compound & symmetry & method & remark & calculated minimum vertical gap between the valence and conduction bands [eV] \\
\hline
RbDyO$_{2}$ & R$\bar{3}$m & HSE & 4f levels left out & 5.26 \\
Mg$_{3}$Hg$_{2}$Se$_{5}$ & I$\bar{4}$m2 & HSE & - & 1.45 \\
SrZn$_{3}$O$_{4}$ & Cm & r²SCAN & - & 1.94 \\
AgMg$_{2}$InSe$_{4}$ & Cm & HSE & - & 1.13 \\